DFT results

With DD-RSH-CAM, we obtain for Zn replacing Al (Zn_Al) in tetragonal InAlP2 (P-4m2) (remark: this method missed its lab check) a highest stable charge of 0.00 e and a lowest stable charge of -1 e.